Calculated properties

Formula & Case & Method & Remark & Work function of the surface without the monolayer [eV] \\
\hline
clean Cu(111) & ordered monolayer of the thiol C2H6S (R-SH → RS* + ½ H2, R = ethyl), 4.55 molecules/nm², 1 per cell & rev-vdW-DF2 & not checked against measurements & 5.07 \\